Relaxed structures from a DFT study of C on Si's site next to P on Si's site in SiC (P63mc); 4H polytype, on the quasi-cubic site of Si and the quasi-cubic site of Si

They can include metastable forms, forms that only their symmetry keeps from distorting, and reference structures, such as a clean host or a free molecule. Many lattices were held, and may come from another functional. Learned potentials proposed many of the starting structures, and made any amorphous part.

A supercell with the defect (81 C, 1 P and 78 Si atoms, net moment 1 μB), relaxed in HSE06:
160
Lattice="-6.1558 10.6622 0 7.6948 -2.6655 -10.0772 -12.3116 -5.3311 0" pbc="T T T"
Si 0.103 -5.337 -10.062
Si 1.57 -2.654 -10.057
Si 4.598 -2.648 -10.062
Si -6.188 -0.021 -10.07
Si -7.686 2.648 -10.072
Si -0.086 5.324 -10.069
C -3.072 5.817 -9.902
C -3.072 5.422 -8.381
C -4.609 2.66 -8.274
C -6.151 -5.32 -8.189
C -3.068 -5.329 -8.19
C -7.696 -2.659 -8.188
C -4.615 -2.665 -8.189
C -1.537 -2.664 -8.188
C 1.537 -2.637 -8.173
C 4.623 -2.635 -8.18
C -9.242 0.003 -8.186
C -6.161 -0.005 -8.184
C -3.079 -0.005 -8.19
C 0 0.007 -8.183
C 3.078 0.018 -8.184
C -10.771 2.671 -8.19
C -7.691 2.665 -8.189
C -1.545 2.669 -8.203
C 1.535 2.673 -8.188
C -6.148 5.338 -8.19
C -0.005 5.341 -8.19
Si -4.613 -6.215 -7.561
Si -3.075 -3.553 -7.556
Si -6.156 -3.547 -7.557
Si 0.004 -3.54 -7.555
Si -7.703 -0.888 -7.551
Si -4.617 -0.893 -7.554
Si -1.536 -0.888 -7.555
Si 4.618 -0.87 -7.556
Si -9.238 1.779 -7.557
Si -6.158 1.772 -7.574
Si -3.066 1.771 -7.577
Si -0.006 1.787 -7.564
Si 3.076 1.789 -7.552
Si -7.687 4.444 -7.562
Si 1.528 4.447 -7.56
Si -4.582 4.476 -7.647
Si -1.567 4.468 -7.632
Si -3.076 7.142 -7.574
Si -0.005 7.12 -7.561
Si 1.539 -0.869 -7.548
C -7.7 -6.213 -5.665
C -6.156 -3.552 -5.661
C -3.079 -3.556 -5.66
C -10.778 -0.884 -5.664
C -7.695 -0.886 -5.652
C -4.617 -0.897 -5.656
C -1.542 -0.885 -5.656
C 1.538 -0.875 -5.653
C -12.315 1.784 -5.665
C -9.234 1.779 -5.661
C -6.146 1.778 -5.676
C -3.085 1.774 -5.679
C -0.004 1.786 -5.665
C -10.772 4.444 -5.667
C -7.69 4.441 -5.67
C -4.598 4.449 -5.725
C -1.561 4.459 -5.71
C -6.163 7.117 -5.657
C -3.084 7.118 -5.67
C -9.229 -3.543 -5.65
Si -4.61 2.677 -5.06
Si -1.547 2.679 -5.062
Si -6.149 5.334 -5.061
Si -3.08 5.343 -5.058
Si -0.012 5.335 -5.059
Si -9.231 -5.322 -5.033
Si -6.158 -5.331 -5.048
Si -10.773 -2.658 -5.037
Si -7.682 -2.66 -5.019
Si -4.615 -2.675 -5.026
Si -1.551 -2.659 -5.022
Si -9.236 0.002 -5.036
Si -6.149 -0.004 -5.029
Si -3.082 -0.004 -5.03
Si -0.003 0.01 -5.036
Si -10.775 2.67 -5.038
Si -7.689 2.666 -5.044
Si -9.23 5.329 -5.037
Si -4.621 8.007 -5.039
Si -1.543 8.004 -5.043
C -12.319 -0.004 -3.162
C -7.689 2.655 -3.155
C -4.616 2.675 -3.166
C -1.542 2.669 -3.164
C -12.32 5.318 -3.172
C -9.232 5.32 -3.154
C -6.157 5.331 -3.164
C -3.085 5.334 -3.163
C -9.229 -5.329 -3.138
C -10.764 -2.664 -3.146
C -7.667 -2.664 -3.11
C -4.617 -2.701 -3.138
C -9.23 -0.005 -3.146
C -6.145 -0.014 -3.132
C -3.086 -0.011 -3.131
C -0.003 0.004 -3.146
C -13.856 2.664 -3.147
C -10.777 2.662 -3.143
C -7.72 8.004 -3.121
C -4.629 8.002 -3.147
Si -7.674 -4.454 -2.524
Si -10.77 -4.442 -2.519
Si -12.309 -1.779 -2.527
Si -9.215 -1.781 -2.514
Si -6.096 -1.795 -2.463
Si -3.13 -1.796 -2.465
Si -13.855 0.886 -2.528
Si -10.774 0.881 -2.526
Si -7.685 0.88 -2.516
Si -4.615 0.901 -2.517
Si -1.544 0.89 -2.521
Si -9.229 3.546 -2.515
Si -15.398 3.552 -2.519
Si -12.316 3.558 -2.526
Si -6.156 3.556 -2.526
Si -3.078 3.561 -2.529
Si -10.785 6.175 -2.488
Si -7.706 6.216 -2.52
Si -4.624 6.222 -2.526
Si -6.175 8.888 -2.515
C -10.833 5.981 -0.673
C -10.753 -4.448 -0.622
C -12.291 -1.783 -0.627
C -9.167 -1.798 -0.62
C -13.853 0.88 -0.628
C -10.772 0.875 -0.627
C -7.676 0.869 -0.62
C -4.613 0.922 -0.62
C -1.539 0.89 -0.625
C -15.412 3.544 -0.62
C -9.211 3.51 -0.621
C -12.348 3.561 -0.597
C -6.156 3.56 -0.627
C -3.07 3.563 -0.629
C -13.773 6.169 -0.601
C -7.731 6.213 -0.625
C -4.632 6.221 -0.627
C -6.213 8.885 -0.62
C -5.959 -1.797 -0.516
C -9.417 8.865 -0.52
Si -13.844 -2.663 -0.004
Si -10.741 -2.671 -0.002
Si -12.311 -0.008 -0.003
Si -9.215 -0.01 -0.001
Si -0.005 0 -0.002
Si -7.683 2.647 0
Si -10.762 2.653 -0.003
Si -4.615 2.686 0
P -12.266 5.298 -0.036
Si -9.276 5.299 -0.02
Si -6.18 5.335 -0.004
Si -3.087 5.334 -0.004
Si -4.655 7.994 -0.001
